Simulation summary

* NaHTe (P21/m): HSE06 transverse speed of sound in a polycrystal 1.297 km/s, elastic Debye temperature 149.2 K
* Hf2MnPt9 (P4/mmm): PBEsol transverse speed of sound in a polycrystal 2.352 km/s, elastic Debye temperature 314.8 K
* CoNi5 (P-62m): PBEsol transverse speed of sound in a polycrystal 3.193 km/s, elastic Debye temperature 487.6 K
* Sr2NiO3Cl (P4/nmm): PBEsol transverse speed of sound in a polycrystal 2.897 km/s, elastic Debye temperature 388.5 K
* KNaCu2S2 (Pnnm): PET-OMat-S (machine-learned potential) transverse speed of sound in a polycrystal 2.697 km/s, elastic Debye temperature 327.6 K
* Fe9Al2Pt (P-3m1), fixed Fe9Al2In cell: PBEsol transverse speed of sound in a polycrystal 2.484 km/s, elastic Debye temperature 361.2 K
* AsNO (I212121): LDA transverse speed of sound in a polycrystal 2.529 km/s, elastic Debye temperature 344.6 K
* In3Al2P4As (Imm2): r2SCAN transverse speed of sound in a polycrystal 3.082 km/s, elastic Debye temperature 354.5 K